First-principles data

| compound | space group | system | method | result |
|---|---|---|---|---|
| Ba₂MgZn₄Sn₃ | P-4m2 | - | r²SCAN | plasma frequency 3.39 eV; rms Fermi velocity 6.08 ×10⁵ m/s; resistivity times mean free path 28.2 ×10⁻¹⁶ Ω m²; lowest plasma frequency 2.04 eV; highest plasma frequency 3.89 eV; resistivity times mean free path along best axis 21.8 ×10⁻¹⁶ Ω m² |
| Tl2Fe(SeO3)2 | C2/m | - | r²SCAN+U+rVV10 | formation energy -1.03 eV per atom |
| Mg4InGa3 | P4/mmm | - | r²SCAN | interband ε2 (3 eV) 14; interband ε2 (5 eV) 1.4 |
| C15H10Br2O | P-1 | - | r²SCAN+rVV10 | electrons per atom (filled shells, C 2p) 2.8; band centre from the valence band top (filled shells, C 2p) -4.42 eV; electrons per atom (filled shells, H 1s) 0.7; band centre from the valence band top (filled shells, H 1s) -5.92 eV; electrons per atom (filled shells, O 2p) 4.7; band centre from the valence band top (filled shells, O 2p) -4.00 eV |
| Ta₃AsTe₃ | P6₃/m | - | r²SCAN | formation energy -0.46 eV per atom |
| TlBi₂CrO₆ | R3 | - | r²SCAN+U | magnetic moment 0.30 μB per atom |
| VFe₂Ir₅ | Fmm2 | iridium-193 Mössbauer spectra | r²SCAN | mean isomer shift against Ir metal 0.67 mm/s |
| V₂RhPt₉ | P4/mmm | - | r²SCAN | states at Fermi level with spin-orbit coupling 1.10 per eV per atom; cohesive energy with spin-orbit coupling 5.42 eV/atom |
| SrAg₄In₂Al | R-3m | - | r²SCAN | calculated band gap 0.00 eV |
| Sr₂YCu₃O₇ | Pmmm | - | r²SCAN | shear modulus 61.9 GPa; Young's modulus 162 GPa; Poisson ratio 0.31; density 5.83 g/cm³; hydrostatic bulk modulus 137 GPa; universal anisotropy index 0.86 |
| BaLa₂Si₆ | P6/mmm | - | r²SCAN | reflectance (450 nm) 43 %; reflectance (550 nm) 56 %; reflectance (633 nm) 62 %; reflectance (650 nm) 63 % |
| Ba₂AuSn | P2₁/m | - | r²SCAN | reflectance (450 nm) 35 %; reflectance (550 nm) 44 %; reflectance (633 nm) 40 %; reflectance (650 nm) 42 % |
| YAg6Sn6 | Immm | - | r²SCAN | states at the Fermi level 0.30 per eV per atom |
| Hf₂ZrNi₄Bi₂Sb₂ | I-42m | - | r²SCAN | electrons per atom (filled shells, Sb 5p) 3.8; band centre from the valence band top (filled shells, Sb 5p) -2.96 eV |
| Bi₂InO₄F | C2/m | - | r²SCAN shifted to the HSE06 gap | refractive index at long wavelengths 2.27; electronic permittivity 5.15; refractive index at 589 nm 2.35; birefringence at long wavelengths 0.072; birefringence at 589 nm 0.075; Abbe number 21 |
| MgMn₃Fe₃P₄ | P-6m2 | - | r²SCAN | interband ε2 (3 eV) 14; interband ε2 (5 eV) 9.5 |